With a mean-field microkinetic model on r2SCAN+rVV10//rev-vdW-DF2 (worse than guessing on published processes), we obtain for the Ir(CH2CHCHCH2)Cp/N2H4 thermal ALD process for Ir on Ir(211) (doses: 10 Pa for 2 s then 100 Pa for 10 s, with 5 s purges) (remark: this model missed its lab check; every site acts as a step edge in the model; the precursor already loosens a ligand as it lands; the model has no sink for the precursor's carbon, so any that stays limits growth; no growth of Ir, with solid C favoured; that may be false, as this functional puts deposition too far uphill; not yet steady; a gap in growth may be false, as a full layer can jam in the model) a net Ir growth per cycle (300 °C) of 0.00 atoms/nm².